DFT results

* SiGe7 [Cm], +2% biaxial strain in the (010) plane: r2SCAN average volume per atom 23 Å³ per atom
* rock-salt CaSe [Fm-3m]: PBEsol average volume per atom 25 Å³ per atom
* HfSnO4 [Cmmm], +1.6% biaxial strain parallel to (100), zero out-of-plane strain: PBE0@PBE theoretical smallest valence-to-conduction band gap at the same k-point 4.391 eV
* cubic CsPbF3, uniaxially strained by +1% along [001], zero transverse strain: CHGNet 0.3.0+D3(BJ) (machine-learned potential) strain energy 0.537 meV atom⁻¹, uniaxial tensile stress (negative in compression) 0.722 GPa
* RbKCo2O4 [P-1]: PBE+U formation energy per atom -1.5 eV per atom
* SnCuPF [P4/mmm]: r2SCAN average volume per atom 17 Å³ per atom
* RbW2O6 [Fd-3m], ε_biax = -1.6% in the (001) plane: LDA (remark: doubtful: the average over energy may be far from the value at the Fermi level itself, and can even change the other way) density of electronic states g(E) within roughly 0.4 eV on either side of the Fermi level 0.501 states/eV per atom
* GaBAs2 [R3m], under 3 GPa pressure: PBE volumetric strain -3.295 %
* ScPb2VO6 [Amm2]: PET-MAD-S 1.6 (machine-learned potential) K0 83 GPa
* CoPt3GeSi3 [Pm], under 8 GPa pressure: MACE-MPA-0 (machine-learned potential) average volume per atom 14 Å³ per atom
* VPtSi [F-43m]: r2SCAN formation energy per atom -0.6 eV per atom
* Ca2LiGe [F-43m]: PBE average volume per atom 24 Å³ per atom